First-principles data

At the CCSD(T)//PBE0-D3(BJ) level, the gas-phase reaction Ni(CO)3(py) → Ni(CO)2(py) + CO (py: pyridine) shows a bond strength as the dissociation enthalpy at T = 298 K of 120.9 kJ mol⁻¹.

According to ωB97M(2)//PBE0-D3(BJ), the gas-phase reaction NbCl5(py) → NbCl5 + pyridine (py: pyridine) (remark: not checked against measurements) has a bond strength as the dissociation enthalpy at T = 298 K of 117.7 kJ mol⁻¹.

According to ωB97M(2)//PBE0-D3(BJ), the gas-phase reaction Si(NHiPr)(OMe)3 → Si(OMe)3 + NHiPr (remark: not checked against measurements) has a bond strength as the dissociation enthalpy at T = 298 K of 464.7 kJ mol⁻¹.

According to ωB97M-V//PBE0-D3(BJ), the gas-phase reaction Zr(NMe2)4(OMe2) → Zr(NMe2)4 + Me2O (remark: not checked against measurements) has a bond strength as the dissociation enthalpy at T = 298 K of 47.6 kJ mol⁻¹, a G(products) − G(reactants) at 298 K and 1 bar of -5 kJ mol⁻¹, a G(products) − G(reactants) at 500 K and 1 bar of -41 kJ mol⁻¹ and a G(products) − G(reactants) at 700 K and 1 bar of -75 kJ mol⁻¹.

According to r2SCAN-D4//PBE0-D3(BJ), the gas-phase reaction Se(CF3)2 → Se(CF3) + CF3 has a bond strength as the dissociation enthalpy at T = 298 K of 249.8 kJ mol⁻¹.

According to CCSD(T)//PBE0-D3(BJ), the gas-phase reaction TaCl4(OMe) → TaCl3(OMe) + Cl has a bond strength as the dissociation enthalpy at T = 298 K of 377.9 kJ mol⁻¹.

According to PBE0-D3(BJ), the gas-phase reaction AsEt → As + Et has a bond strength as the dissociation enthalpy at T = 298 K of 222.9 kJ mol⁻¹ and a reaction entropy at 298 K and 1 bar of 131 J/(mol K).

According to ωB97M(2)//PBE0-D3(BJ), the gas-phase reaction SnMe3(CH2tBu) → SnMe3 + CH2tBu has a bond strength as the dissociation enthalpy at T = 298 K of 288.7 kJ mol⁻¹.

At the CCSD(T)//PBE0-D3(BJ) level, the gas-phase reaction SiCl3(OSiH3) → SiCl2(OSiH3) + Cl shows a bond strength as the dissociation enthalpy at T = 298 K of 466.1 kJ mol⁻¹.

According to r2SCAN-D4//PBE0-D3(BJ), the gas-phase reaction NbI3 → NbI2 + I (remark: not checked against measurements) has a bond strength as the dissociation enthalpy at T = 298 K of 288.8 kJ mol⁻¹.

At the r2SCAN-D4//PBE0-D3(BJ) level, the gas-phase reaction LaCl3(CO) → LaCl3 + CO (remark: not checked against measurements) shows a bond strength as the dissociation enthalpy at T = 298 K of 44.5 kJ mol⁻¹.

At the PBE0-D3(BJ) level, the gas-phase reaction Ti(CF3)(OMe)3 → Ti(OMe)3 + CF3 shows a bond strength as the dissociation enthalpy at T = 298 K of 239.8 kJ mol⁻¹ and a reaction entropy at 298 K and 1 bar of 212 J/(mol K).

According to r2SCAN-D4//PBE0-D3(BJ), the gas-phase reaction GaMe2(hfac) → GaMe2 + hfac (hfac: hexafluoroacetylacetonato) (remark: not checked against measurements) has a bond strength as the dissociation enthalpy at T = 298 K of 469.7 kJ mol⁻¹.

At the PBE0-D3(BJ) level, the gas-phase reaction BMe2(NSi2H6) → BMe2 + NSi2H6 (NSi2H6: disilylamido) (remark: not checked against measurements) shows a bond strength as the dissociation enthalpy at T = 298 K of 546.1 kJ mol⁻¹ and a reaction entropy at 298 K and 1 bar of 210 J/(mol K).

According to CCSD(T)//PBE0-D3(BJ), the gas-phase reaction SeBr → Se + Br has a bond strength as the dissociation enthalpy at T = 298 K of 214.2 kJ mol⁻¹.

According to ωB97M-V//PBE0-D3(BJ), the gas-phase reaction SnCl3(OPh) → SnCl3 + OPh (remark: not checked against measurements) has a bond strength as the dissociation enthalpy at T = 298 K of 229.2 kJ mol⁻¹, a G(products) − G(reactants) at 298 K and 1 bar of 178 kJ mol⁻¹, a G(products) − G(reactants) at 500 K and 1 bar of 140 kJ mol⁻¹ and a G(products) − G(reactants) at 700 K and 1 bar of 103 kJ mol⁻¹.

At the CCSD(T)//PBE0-D3(BJ) level, the gas-phase reaction RhCp(CO)(CNMe) → RhCp(CNMe) + CO (CNMe: methyl isocyanide) (remark: not checked against measurements; a ground state's spin is unsure) shows a bond strength as the dissociation enthalpy at T = 298 K of 243.0 kJ mol⁻¹.

According to ωB97M(2)//PBE0-D3(BJ), the gas-phase reaction BH2Et → BHEt + H (remark: not checked against measurements) has a bond strength as the dissociation enthalpy at T = 298 K of 435.9 kJ mol⁻¹.

At the CCSD(T)//PBE0-D3(BJ) level, the gas-phase reaction Ti(CH2tBu)(NMe2)3 → Ti(NMe2)3 + CH2tBu shows a bond strength as the dissociation enthalpy at T = 298 K of 274.2 kJ mol⁻¹.

At the r2SCAN-D4//PBE0-D3(BJ) level, the gas-phase reaction TiCl4(AsH3) → TiCl4 + AsH3 (remark: not checked against measurements) shows a bond strength as the dissociation enthalpy at T = 298 K of 3.2 kJ mol⁻¹.

According to r2SCAN-D4//PBE0-D3(BJ), the gas-phase reaction SiF3I → SiF3 + I has a bond strength as the dissociation enthalpy at T = 298 K of 316.5 kJ mol⁻¹.

According to PBE0-D3(BJ), the gas-phase reaction YCl2(hmds) → YCl2 + hmds (hmds: bis(trimethylsilyl)amido) (remark: not checked against measurements) has a bond strength as the dissociation enthalpy at T = 298 K of 487.8 kJ mol⁻¹ and a reaction entropy at 298 K and 1 bar of 220 J/(mol K).

At the PBE0-D3(BJ) level, the gas-phase reaction Mg(acac)2(OH2) → Mg(acac)2 + H2O (acac: acetylacetonato) (remark: not checked against measurements) shows a bond strength as the dissociation enthalpy at T = 298 K of 38.1 kJ mol⁻¹ and a reaction entropy at 298 K and 1 bar of 117 J/(mol K).

According to r2SCAN-D4//PBE0-D3(BJ), the gas-phase reaction AlH → Al + H (remark: not checked against measurements) has a bond strength as the dissociation enthalpy at T = 298 K of 286.2 kJ mol⁻¹.

According to r2SCAN-D4//PBE0-D3(BJ), the gas-phase reaction MoO2(acac)2 → MoO(acac)2 + O (acac: acetylacetonato) (remark: not checked against measurements; a ground state's spin is unsure) has a bond strength as the dissociation enthalpy at T = 298 K of 581.6 kJ mol⁻¹.

At the ωB97M-V//PBE0-D3(BJ) level, the gas-phase reaction GeMe(OH)3 → Ge(OH)3 + Me shows a bond strength as the dissociation enthalpy at T = 298 K of 341.4 kJ mol⁻¹, a G(products) − G(reactants) at 298 K and 1 bar of 292 kJ mol⁻¹, a G(products) − G(reactants) at 500 K and 1 bar of 258 kJ mol⁻¹ and a G(products) − G(reactants) at 700 K and 1 bar of 224 kJ mol⁻¹.

According to ωB97M-V//PBE0-D3(BJ), the gas-phase reaction SiEtF3 → SiEtF2 + F has a bond strength as the dissociation enthalpy at T = 298 K of 684.4 kJ mol⁻¹, a G(products) − G(reactants) at 298 K and 1 bar of 641 kJ mol⁻¹, a G(products) − G(reactants) at 500 K and 1 bar of 611 kJ mol⁻¹ and a G(products) − G(reactants) at 700 K and 1 bar of 581 kJ mol⁻¹.

According to PBE0-D3(BJ), the gas-phase reaction SnF4(C2H4) → SnF4 + C2H4 (remark: not checked against measurements; a ligand is only loosely held) has a bond strength as the dissociation enthalpy at T = 298 K of 33.7 kJ mol⁻¹ and a reaction entropy at 298 K and 1 bar of 121 J/(mol K).

According to ωB97M-V//PBE0-D3(BJ), the gas-phase reaction Zr(OMe)3(OtBu) → Zr(OMe)2(OtBu) + OMe (remark: not checked against measurements) has a bond strength as the dissociation enthalpy at T = 298 K of 465.5 kJ mol⁻¹, a G(products) − G(reactants) at 298 K and 1 bar of 411 kJ mol⁻¹, a G(products) − G(reactants) at 500 K and 1 bar of 371 kJ mol⁻¹ and a G(products) − G(reactants) at 700 K and 1 bar of 330 kJ mol⁻¹.

At the PBE0-D3(BJ) level, the gas-phase reaction Hf(OEt)4 → Hf(OEt)3 + OEt (remark: not checked against measurements) shows a bond strength as the dissociation enthalpy at T = 298 K of 463.8 kJ mol⁻¹ and a reaction entropy at 298 K and 1 bar of 185 J/(mol K).

At the ωB97M-V//PBE0-D3(BJ) level, the gas-phase reaction GaH3(NH3) → GaH3 + NH3 (remark: this method missed its lab check) shows a bond strength as the dissociation enthalpy at T = 298 K of 81.4 kJ mol⁻¹, a G(products) − G(reactants) at 298 K and 1 bar of 43 kJ mol⁻¹, a G(products) − G(reactants) at 500 K and 1 bar of 18 kJ mol⁻¹ and a G(products) − G(reactants) at 700 K and 1 bar of -8 kJ mol⁻¹.

At the r2SCAN-D4//PBE0-D3(BJ) level, the gas-phase reaction CuCl(PEt3) → CuCl + PEt3 (remark: this method missed its lab check) shows a bond strength as the dissociation enthalpy at T = 298 K of 258.8 kJ mol⁻¹.